{"formula": "LiBa2BiSe", "sg": "P63/mmc, #194", "case": "neutral selenium vacancy (V_Se)", "xc": "r2SCAN+rVV10", "change of the net moment by a vacancy [μB]": 0.00}
{"formula": "Y2NiRhBi2", "sg": "P-4m2", "case": "neutral Y vacancy", "xc": "r2SCAN", "change of the net moment by a vacancy [μB]": 0.48}
{"formula": "ordered Ba0.5Sr0.5PbO3", "sg": "Pmn21, #31", "case": "neutral oxygen vacancy (V_O)", "xc": "r2SCAN", "change of the net moment by a vacancy [μB]": 0.00}
{"formula": "AgCuWTe4", "sg": "I222, #23", "case": "neutral copper vacancy (V_Cu)", "xc": "r2SCAN+rVV10", "change of the net moment by a vacancy [μB]": 0.00}